Calculated properties

1. amorphous InGaZnO4, In atom (neighbours O at 2.12, 2.17, 2.21, 2.32 and 2.35 Å; H at 1.87 Å; nearest metal Zn at 3.04 Å; 1.87 Å from the defect) at an O vacancy holding one H (charge 0; as H on metal; the missing O was bonded to 1 In, 1 Ga and 1 Zn; nearest metals In at 1.9 Å, Zn at 2.0 Å, Ga at 2.3 Å, In at 2.8 Å and In at 3.5 Å): r²SCAN (remark: a learned potential made the glass; it may ionize in a larger cell; this form is never the stable one in HSE06) local s spin magnetization inside the PAW sphere 0.021 electrons, p-electron spin moment of the atom within its PAW sphere 0.020 electrons, d-orbital spin population in the atom's PAW sphere 0.006 electrons
2. amorphous Ga2O3 (a-Ga2O3), Ga atom (neighbours O at 1.81, 1.85, 1.89 and 1.90 Å; nearest metal Ga at 2.91 Å; 4.27 Å from the defect) at an O vacancy (charge +1; the missing O was bonded to 3 Ga; nearest metals Ga at 1.8 Å, Ga at 1.9 Å, Ga at 2.6 Å, Ga at 3.1 Å and Ga at 3.5 Å): LAK on r2SCAN geometries (remark: a learned potential made the glass; this form is never the stable one in HSE06) local s spin magnetization inside the PAW sphere 0.006 electrons, p-electron spin moment of the atom within its PAW sphere 0.007 electrons, d-orbital spin population in the atom's PAW sphere 0.001 electrons